Relaxed structures from a DFT study of As on O's site at the threading screw (c-type) dislocation in ZnO (P63mc)

They can include metastable forms and reference structures, such as a clean host or a free molecule. Learned potentials proposed many of the starting structures, and made any amorphous part.

The defect in the dipole's cell (AsO335Zn336, net moment 1 μB), relaxed in r2SCAN:
672
Lattice="17.7143 -19.567 2.6031 20.9673 19.567 -2.603 0 0 10.4225" pbc="T T T"
O 27.661 12.109 -1.485
O 16.454 14.905 -1.456
O 18.049 12.112 -1.429
O 21.244 12.124 -1.287
O 24.456 12.131 -1.304
O 19.641 14.956 -1.215
Zn 14.748 10.27 -1.083
O 22.859 14.95 -1.134
Zn 16.378 7.494 -0.858
Zn 27.709 10.228 -0.901
Zn 16.377 13.017 -0.909
O 21.241 17.765 -0.901
Zn 17.995 10.247 -0.811
Zn 19.591 7.443 -0.664
Zn 26.063 7.455 -0.746
Zn 21.22 10.248 -0.684
Zn 24.459 10.253 -0.711
Zn 26.101 13.038 -0.709
Zn 19.611 13.056 -0.684
Zn 17.965 4.659 -0.567
Zn 22.83 7.452 -0.623
Zn 22.85 13.047 -0.615
Zn 17.98 15.857 -0.637
Zn 21.199 4.661 -0.452
Zn 24.441 4.662 -0.482
Zn 21.234 15.841 -0.455
Zn 19.591 1.882 -0.209
Zn 22.816 1.879 -0.179
O 5.13 4.663 -0.128
Zn 34.076 0.77 -0.018
Zn 17.924 -0.896 0.119
Zn 21.182 -0.903 0.129
Zn 1.894 0.902 0.05
Zn 5.128 0.896 0.071
Zn 37.337 0.877 0.054
As 31.701 1.409 0.079
O 8.301 4.791 0.076
Zn 14.586 -0.89 0.196
Zn 24.424 -0.889 0.199
Zn 8.318 0.852 0.179
O 9.763 2.145 0.167
O 33.968 4.614 0.19
O 29.23 -1.897 0.275
Zn 27.636 -0.809 0.379
O 9.987 7.478 0.417
Zn 16.339 -3.671 0.531
Zn 30.998 -1.084 0.463
Zn 6.73 3.674 0.484
O 11.459 -4.663 0.623
Zn 26.048 -3.647 0.617
O 11.64 4.662 0.604
O 11.592 10.282 0.565
O 30.95 -4.602 0.669
O 30.692 4.676 0.729
Zn 11.527 1.545 0.754
O 13.206 7.48 0.783
Zn 13.13 -3.6 0.865
Zn 9.822 3.939 0.921
Zn 8.278 6.594 0.852
O 29.211 7.457 0.943
O 14.805 10.282 0.898
Zn 27.636 -6.489 0.96
Zn 29.23 -3.701 1.043
O 32.724 -1.904 0.989
Zn 32.397 3.721 0.975
O 8.29 -4.628 1.09
O 13.432 2.003 1.085
O 14.817 4.703 1.144
O 16.412 7.472 1.12
O 27.627 10.245 1.077
O 16.419 13.083 1.064
O 9.961 -1.727 1.201
O 27.556 4.648 1.233
Zn 11.531 6.542 1.217
O 25.995 7.455 1.227
O 18.018 10.269 1.164
Zn 11.57 -6.515 1.25
Zn 30.865 -6.471 1.298
O 19.596 7.433 1.313
O 21.216 10.264 1.293
O 24.419 10.276 1.266
O 19.63 13.091 1.292
O 26.048 13.09 1.272
O 18.042 15.914 1.337
Zn 9.956 -9.344 1.395
O 5.115 -4.622 1.392
O 17.968 4.61 1.412
Zn 30.885 6.515 1.384
O 22.804 7.444 1.356
Zn 13.133 9.355 1.377
O 22.834 13.086 1.362
Zn 9.98 -3.703 1.51
O 21.181 4.618 1.527
O 24.395 4.625 1.499
Zn 14.741 12.152 1.516
O 21.245 15.893 1.521
Zn 8.358 -6.524 1.619
Zn 32.471 -3.73 1.608
O 6.724 -1.816 1.567
O 35.713 -1.76 1.583
O 28.989 1.789 1.595
Zn 29.297 9.319 1.56
O 3.513 -1.811 1.709
O 16.327 1.768 1.679
O 25.925 1.816 1.714
Zn 13.131 3.833 1.661
Zn 14.74 6.595 1.656
Zn 16.358 9.356 1.69
Zn 16.366 14.944 1.717
O 19.552 1.805 1.772
O 22.766 1.811 1.802
Zn 29.239 3.772 1.75
Zn 27.659 6.544 1.756
Zn 26.053 9.326 1.82
Zn 17.984 12.134 1.798
Zn 27.671 12.082 1.755
Zn 17.953 6.521 1.907
Zn 19.59 9.32 1.883
Zn 22.826 9.327 1.933
Zn 21.217 12.123 1.943
Zn 24.456 12.129 1.929
Zn 6.77 -3.746 1.997
O 1.89 0.983 2.031
O 37.303 1.003 2.03
Zn 16.311 3.723 2.006
Zn 21.194 6.525 2.026
Zn 24.431 6.531 1.989
Zn 19.601 14.924 2.017
Zn 3.518 -3.735 2.147
O 17.913 -0.998 2.102
O 21.186 -0.987 2.113
O 5.148 0.985 2.059
O 33.953 1.1 2.086
Zn 26.041 3.745 2.128
Zn 22.848 14.912 2.098
O 14.555 -1.05 2.228
O 24.458 -0.989 2.188
Zn 33.994 -0.919 2.166
O 8.36 1.01 2.178
Zn 19.553 3.733 2.2
Zn 22.795 3.736 2.234
Zn 8.272 -0.927 2.268
Zn 11.069 -0.654 2.254
Zn 30.344 0.615 2.338
Zn 14.603 0.961 2.301
Zn 21.23 17.691 2.329
O 19.585 -14.913 2.408
O 19.566 -3.76 2.386
O 22.82 -3.755 2.424
Zn 5.134 -0.956 2.418
O 27.722 -1.025 2.391
Zn 1.893 -0.949 2.442
Zn 37.319 -0.944 2.398
O 16.296 -14.935 2.493
O 16.316 -3.762 2.509
Zn 17.926 0.941 2.475
Zn 21.154 0.943 2.527
Zn 27.429 0.907 2.499
O 6.756 3.761 2.475
O 17.952 -12.146 2.617
O 21.207 -12.118 2.591
O 19.58 -9.333 2.64
O 17.958 -6.541 2.618
O 21.197 -6.531 2.572
O 26.069 -3.747 2.601
Zn 24.357 0.949 2.552
O 24.424 -12.062 2.717
O 22.815 -9.301 2.679
O 24.45 -6.524 2.684
O 11.536 1.112 2.689
O 14.699 -12.147 2.807
O 16.342 -9.36 2.754
O 14.723 -6.59 2.82
Zn 19.55 -1.838 2.823
Zn 3.513 1.831 2.771
Zn 35.679 1.822 2.797
O 8.347 6.577 2.828
O 26.073 -9.306 2.869
O 27.687 -6.517 2.94
O 13.081 -3.81 2.852
Zn 16.281 -1.815 2.863
Zn 22.805 -1.835 2.864
O 30.983 -1.072 2.928
Zn 6.726 1.831 2.896
O 9.947 3.855 2.872
O 32.432 3.896 2.926
Zn 17.965 -15.883 2.967
Zn 21.21 -15.881 2.965
O 13.098 -9.343 3.022
O 29.299 -3.744 3.027
Zn 26.05 -1.828 3.033
Zn 14.705 -15.922 3.12
O 11.454 -12.14 3.142
Zn 17.964 -4.635 3.133
Zn 21.186 -4.63 3.088
Zn 5.104 4.638 3.092
Zn 19.594 -13.088 3.165
Zn 22.814 -13.075 3.219
Zn 19.589 -7.453 3.236
O 11.496 -6.524 3.23
Zn 24.415 -4.623 3.197
Zn 9.817 1.925 3.203
O 11.593 6.504 3.199
Zn 16.36 -13.11 3.267
Zn 17.989 -10.292 3.296
Zn 21.202 -10.263 3.264
Zn 22.804 -7.426 3.275
O 30.927 -6.476 3.285
Zn 14.774 -4.691 3.324
Zn 32.578 1.979 3.309
Zn 24.405 -10.215 3.388
O 9.885 -9.326 3.373
Zn 16.389 -7.482 3.353
Zn 13.197 -1.947 3.414
Zn 29.292 -1.835 3.432
Zn 8.253 4.692 3.383
Zn 34.163 4.68 3.404
O 30.837 6.517 3.364
O 13.197 9.301 3.357
Zn 13.134 -13.103 3.529
Zn 14.764 -10.289 3.483
Zn 26.024 -7.429 3.458
Zn 27.608 -4.628 3.477
O 9.78 -3.845 3.479
O 29.245 9.313 3.54
O 14.819 12.107 3.495
Zn 27.641 -10.219 3.644
O 8.26 -6.555 3.599
O 32.542 -3.625 3.584
O 13.126 3.582 3.629
O 14.774 6.459 3.63
Zn 9.921 7.463 3.636
Zn 13.168 -7.474 3.652
O 29.07 3.945 3.694
O 27.576 6.594 3.733
O 16.404 9.283 3.668
O 27.64 12.106 3.733
O 16.51 14.876 3.686
Zn 11.552 -10.286 3.806
Zn 29.253 -7.406 3.755
Zn 11.552 -4.639 3.822
O 26.014 9.342 3.797
Zn 11.535 10.274 3.799
O 18.052 12.084 3.771
Zn 30.858 -4.611 3.903
O 30.669 1.617 3.908
Zn 11.469 4.652 3.857
O 17.987 6.46 3.886
O 19.625 9.277 3.859
O 22.829 9.3 3.912
O 21.249 12.112 3.922
O 24.45 12.147 3.906
Zn 9.956 -7.469 4.02
O 6.698 -3.649 3.986
O 11.357 -1.376 3.972
O 16.353 3.642 3.984
Zn 30.892 4.628 3.964
O 21.204 6.474 4.003
O 24.406 6.482 3.97
Zn 13.114 7.453 4.033
O 19.665 14.923 3.996
O 3.487 -3.674 4.126
O 25.997 3.659 4.119
Zn 14.746 10.248 4.134
O 22.87 14.951 4.077
O 8.202 -0.79 4.248
O 34.111 -0.802 4.161
O 19.57 3.672 4.178
O 22.786 3.671 4.213
Zn 29.296 7.449 4.167
Zn 9.571 -2.149 4.345
Zn 32.329 -1.746 4.265
O 14.587 0.837 4.298
Zn 14.67 4.612 4.336
Zn 27.686 10.231 4.322
Zn 16.388 13.013 4.283
O 21.261 17.753 4.31
Zn 8.285 -4.77 4.372
O 1.886 -0.886 4.42
O 5.086 -0.874 4.396
O 37.348 -0.878 4.371
Zn 12.738 1.728 4.362
Zn 16.335 7.434 4.35
Zn 17.979 10.222 4.393
O 27.494 0.813 4.46
O 17.912 0.885 4.452
O 21.158 0.889 4.505
O 24.371 0.879 4.529
Zn 28.841 2.205 4.482
Zn 27.543 4.823 4.533
Zn 19.569 7.432 4.544
Zn 26.008 7.508 4.475
Zn 21.207 10.239 4.526
Zn 24.433 10.275 4.503
Zn 19.609 13.027 4.523
Zn 26.091 13.056 4.505
Zn 5.118 -4.654 4.618
Zn 17.915 4.639 4.647
Zn 22.805 7.453 4.59
Zn 22.842 13.052 4.597
Zn 18.002 15.802 4.585
Zn 24.402 4.661 4.722
O 19.585 -1.878 4.804
O 22.85 -1.876 4.845
Zn 35.671 -1.864 4.752
O 3.564 1.885 4.751
Zn 16.216 1.854 4.807
O 35.805 1.912 4.773
Zn 21.17 4.655 4.759
Zn 21.241 15.832 4.753
O 17.966 -15.802 4.946
O 21.222 -15.81 4.945
Zn 3.494 -1.879 4.947
Zn 6.697 -1.871 4.89
O 16.341 -1.881 4.851
O 6.85 1.871 4.88
O 26.158 -1.862 5.019
Zn 19.523 1.875 4.996
Zn 22.762 1.882 5.048
Zn 25.962 1.894 5.049
O 14.703 -15.786 5.094
O 19.602 -13.034 5.143
O 17.961 -4.654 5.112
O 21.215 -4.648 5.068
O 10.179 1.893 5.134
O 5.169 4.654 5.076
O 16.35 -13.035 5.245
O 22.84 -13.021 5.2
O 21.22 -10.233 5.243
O 19.596 -7.445 5.215
O 24.483 -4.638 5.179
O 17.988 -10.262 5.273
O 16.383 -7.494 5.33
O 22.843 -7.425 5.254
O 14.791 -4.785 5.303
Zn 17.967 -0.892 5.325
Zn 21.208 -0.904 5.34
Zn 34.245 0.844 5.292
Zn 1.935 0.903 5.259
Zn 5.183 0.896 5.287
Zn 37.401 0.889 5.254
O 32.81 2.134 5.262
Zn 17.978 -17.732 5.362
O 24.455 -10.21 5.366
O 26.09 -7.43 5.438
O 13.328 -2.139 5.389
Zn 24.47 -0.9 5.403
Zn 14.771 -0.845 5.408
Zn 8.522 0.89 5.383
O 8.419 4.663 5.353
O 34.147 4.77 5.38
O 13.116 -12.992 5.502
O 14.735 -10.238 5.461
O 27.736 -4.631 5.457
O 29.558 -1.789 5.505
Zn 19.598 -14.941 5.64
O 27.698 -10.235 5.623
O 13.104 -7.47 5.634
Zn 19.591 -3.68 5.62
Zn 27.789 -0.867 5.57
O 10.003 7.463 5.615
Zn 16.369 -14.95 5.728
O 29.326 -7.441 5.736
Zn 16.36 -3.667 5.721
Zn 22.826 -3.681 5.657
Zn 6.756 3.669 5.716
Zn 17.996 -12.144 5.85
Zn 21.207 -12.117 5.823
O 11.496 -10.266 5.787
Zn 17.992 -6.486 5.844
Zn 21.206 -6.48 5.807
O 11.451 -4.656 5.819
Zn 26.063 -3.662 5.848
Zn 30.979 1.44 5.775
O 11.635 4.657 5.83
O 11.593 10.266 5.778
Zn 19.601 -9.304 5.872
Zn 22.81 -9.281 5.917
Zn 24.437 -6.472 5.918
O 30.968 -4.657 5.881
Zn 14.79 -12.119 6.032
Zn 24.399 -12.084 5.964
Zn 16.405 -9.343 5.989
O 9.884 -7.47 6.002
Zn 11.561 -1.55 5.967
O 30.831 4.629 5.962
Zn 8.336 6.505 6.047
O 13.195 7.455 6.008
Zn 26.037 -9.287 6.101
Zn 14.814 -6.589 6.072
Zn 13.268 -3.933 6.144
Zn 9.965 3.594 6.063
O 14.804 10.255 6.11
Zn 27.66 -6.474 6.167
Zn 29.289 -3.649 6.194
Zn 32.631 3.845 6.178
O 29.24 7.458 6.152
Zn 13.168 -9.339 6.253
O 8.27 -4.698 6.347
O 9.656 -1.999 6.289
O 32.628 -1.881 6.262
O 14.798 4.616 6.308
O 16.398 7.437 6.326
O 27.653 10.277 6.302
O 16.471 12.97 6.258
Zn 11.563 -12.142 6.38
Zn 11.56 -6.534 6.433
O 13.124 1.717 6.429
O 29.053 1.973 6.422
O 18.033 10.213 6.369
O 27.595 4.7 6.5
Zn 11.518 6.51 6.455
O 19.607 7.415 6.522
O 26.009 7.476 6.452
O 21.23 10.25 6.505
O 24.431 10.283 6.481
O 19.652 13.059 6.503
O 26.069 13.103 6.484
Zn 9.958 -9.34 6.604
Zn 30.862 -6.501 6.551
O 5.117 -4.606 6.598
O 17.975 4.612 6.63
Zn 30.915 6.508 6.568
O 22.817 7.438 6.568
Zn 13.132 9.333 6.589
O 22.852 13.086 6.575
O 18.078 15.859 6.572
Zn 32.529 -3.794 6.723
O 35.775 -1.848 6.737
Zn 13.106 3.695 6.727
O 21.202 4.61 6.739
O 24.422 4.616 6.701
Zn 14.748 12.132 6.712
O 21.273 15.888 6.732
O 16.364 1.812 6.804
Zn 14.728 6.516 6.828
Zn 29.315 9.327 6.771
Zn 8.347 -6.587 6.868
Zn 9.954 -3.83 6.87
O 3.527 -1.803 6.928
O 6.757 -1.766 6.863
Zn 30.96 -1.121 6.946
Zn 16.355 9.323 6.892
O 19.576 1.809 6.977
O 22.816 1.807 7.025
O 26.066 1.79 7.014
Zn 29.292 3.8 6.961
Zn 27.678 6.596 7
Zn 26.072 9.355 7.039
Zn 18.032 12.061 7.017
Zn 16.481 14.771 6.999
Zn 17.955 6.523 7.117
Zn 19.611 9.296 7.097
Zn 22.844 9.321 7.146
Zn 24.481 12.138 7.141
Zn 6.771 -3.718 7.197
O 1.941 0.983 7.241
O 37.404 0.973 7.239
Zn 16.315 3.743 7.228
Zn 21.208 6.516 7.238
Zn 24.447 6.525 7.198
Zn 21.246 12.107 7.158
Zn 19.657 14.885 7.229
O 18.038 -17.671 7.339
O 17.948 -0.985 7.313
O 21.208 -0.981 7.322
Zn 34.101 -1.014 7.329
O 34.283 0.936 7.275
O 5.195 0.999 7.27
Zn 26.074 3.74 7.337
Zn 22.881 14.913 7.31
Zn 3.523 -3.728 7.365
O 14.729 -1.015 7.41
O 24.471 -0.988 7.384
O 31.214 0.711 7.449
O 8.549 1.054 7.415
Zn 19.567 3.735 7.405
Zn 8.474 -0.954 7.491
Zn 12.027 0.632 7.478
Zn 14.816 0.923 7.5
Zn 22.821 3.734 7.452
Zn 21.281 17.686 7.54
O 19.621 -14.91 7.62
O 19.584 -3.752 7.6
O 22.831 -3.751 7.636
O 27.787 -0.996 7.582
Zn 37.327 -0.968 7.596
Zn 5.148 -0.94 7.645
Zn 27.825 1.011 7.631
O 16.362 -14.907 7.708
O 16.335 -3.759 7.711
Zn 1.901 -0.947 7.654
Zn 21.186 0.949 7.733
Zn 17.948 0.956 7.671
O 6.776 3.764 7.695
O 17.982 -12.132 7.829
O 21.232 -12.122 7.803
O 17.972 -6.538 7.825
O 21.209 -6.533 7.785
O 26.078 -3.732 7.826
Zn 24.443 0.951 7.752
O 24.469 -12.112 7.939
O 19.597 -9.331 7.851
O 22.836 -9.316 7.894
O 24.454 -6.522 7.897
O 11.549 -1.13 7.912
O 14.754 -12.085 8.012
O 16.367 -9.338 7.967
O 14.745 -6.575 8.049
Zn 19.579 -1.829 8.04
Zn 3.558 1.841 7.98
Zn 6.819 1.817 8.044
O 8.364 6.587 8.022
O 26.075 -9.324 8.078
O 27.679 -6.551 8.143
O 13.143 -3.857 8.095
Zn 16.363 -1.829 8.137
Zn 22.826 -1.828 8.075
Zn 32.685 1.67 8.117
Zn 35.831 1.807 8.058
O 10.013 3.807 8.052
Zn 18.004 -15.883 8.182
Zn 21.241 -15.883 8.175
O 13.108 -9.324 8.234
O 29.281 -3.819 8.168
Zn 26.083 -1.787 8.198
O 32.48 3.64 8.164
Zn 14.773 -15.911 8.319
Zn 17.985 -4.635 8.335
Zn 21.202 -4.631 8.301
Zn 5.126 4.634 8.315
Zn 19.614 -13.086 8.378
Zn 22.832 -13.087 8.435
O 11.486 -12.115 8.367
Zn 19.601 -7.452 8.448
O 11.496 -6.503 8.417
Zn 24.425 -4.617 8.411
Zn 13.273 -1.928 8.438
O 11.592 6.522 8.435
Zn 16.385 -13.089 8.474
Zn 18.005 -10.284 8.512
Zn 21.214 -10.267 8.477
Zn 22.815 -7.436 8.485
O 30.92 -6.496 8.527
Zn 8.319 4.688 8.52
Zn 24.422 -10.255 8.597
O 9.892 -9.298 8.586
Zn 16.412 -7.471 8.582
Zn 14.838 -4.691 8.611
Zn 9.903 1.947 8.617
Zn 34.15 4.586 8.627
O 30.848 6.416 8.554
O 13.198 9.326 8.569
Zn 14.786 -10.244 8.705
Zn 26.017 -7.449 8.668
Zn 27.604 -4.666 8.678
O 32.692 -3.946 8.691
Zn 29.146 -1.934 8.705
O 13.311 3.84 8.696
O 29.259 9.27 8.75
O 14.818 12.128 8.696
Zn 13.2 -13.005 8.771
O 8.313 -6.463 8.843
O 9.958 -3.588 8.838
O 14.827 6.553 8.809
Zn 27.642 -10.242 8.854
Zn 13.17 -7.455 8.854
O 31.072 -1.607 8.852
Zn 9.919 7.47 8.857
O 16.419 9.328 8.872
Zn 11.558 -10.258 9.021
Zn 29.247 -7.422 8.974
O 29.199 3.608 8.954
Zn 11.539 4.64 9.029
O 27.637 6.493 8.971
O 26.042 9.307 9.013
Zn 11.532 10.283 9.008
Zn 11.619 -4.649 9.073
Zn 30.867 -4.58 9.09
O 18.005 6.478 9.099
O 19.631 9.289 9.075
O 22.837 9.302 9.123
O 6.735 -3.643 9.176
O 11.738 1.365 9.19
O 16.391 3.647 9.218
Zn 30.944 4.535 9.153
O 21.22 6.48 9.215
O 24.426 6.48 9.175
Zn 13.132 7.473 9.223
Zn 9.975 -7.446 9.253
O 3.52 -3.673 9.343
O 34.297 -0.909 9.322
O 26.018 3.668 9.314
Zn 32.841 -2.178 9.438
O 19.601 3.674 9.385
O 22.814 3.677 9.429
Zn 29.336 7.405 9.39
Zn 8.412 -4.614 9.541
O 8.491 -0.831 9.49
O 14.894 0.787 9.48
Zn 6.75 -7.432 9.565
Zn 10.326 -1.729 9.557
O 1.93 -0.886 9.633
O 5.173 -0.882 9.621
O 37.401 -0.882 9.58
O 18.006 0.874 9.65
Zn 13.522 2.146 9.565
Zn 14.801 4.771 9.592
O 21.206 0.885 9.711
O 24.426 0.878 9.728
O 27.698 0.876 9.651
Zn 27.679 4.664 9.682
Zn 5.168 -4.637 9.832
Zn 6.863 -1.852 9.993
O 19.554 -1.879 10.021
Zn 35.801 -1.927 10.029
O 3.517 1.887 9.96
O 6.754 1.888 10.032
Zn 29.274 1.94 10.011
O 35.655 1.853 10.049
Zn 3.556 -1.872 10.149
O 16.26 -1.871 10.121
O 22.822 -1.877 10.057
Zn 16.392 1.873 10.13
Zn 26.063 1.882 10.146
O 17.985 -15.805 10.165
O 21.239 -15.801 10.156
O 26.088 -1.847 10.191
O 14.73 -15.823 10.315
O 17.929 -4.653 10.318
O 21.197 -4.649 10.28
O 19.598 -13.025 10.357
O 22.841 -13.024 10.414
O 19.577 -7.441 10.428
O 24.466 -4.636 10.392
O 12.937 -1.896 10.368
O 16.345 -13.035 10.457
O 17.967 -10.247 10.49
O 21.211 -10.23 10.455
O 22.832 -7.424 10.463
Zn 18.042 -17.733 10.581
O 24.448 -10.214 10.573
O 16.335 -7.46 10.558
O 26.073 -7.44 10.648
O 14.678 -4.669 10.58
O 13.106 -13.072 10.749
O 14.719 -10.257 10.683
O 27.698 -4.657 10.664
O 27.695 -10.23 10.836
O 13.084 -7.473 10.833
Zn 19.57 -3.685 10.829
Zn 16.383 -14.946 10.931
Zn 19.615 -14.933 10.851
Zn 22.81 -3.682 10.867
Zn 21.209 -12.115 11.034
O 11.49 -10.293 11.001
O 29.315 -7.43 10.956
Zn 21.195 -6.482 11.017
Zn 17.989 -12.133 11.06
Zn 19.592 -9.302 11.084
Zn 22.806 -9.282 11.123
Zn 17.973 -6.484 11.063
Zn 24.426 -6.47 11.126
Zn 24.411 -12.092 11.162
Zn 16.377 -9.322 11.201
O 9.894 -7.47 11.229
Zn 14.775 -12.141 11.252
Zn 26.028 -9.294 11.312
Zn 14.753 -6.512 11.269
Zn 13.155 -9.336 11.465
Zn 11.548 -12.172 11.584
O 17.977 -17.682 12.562
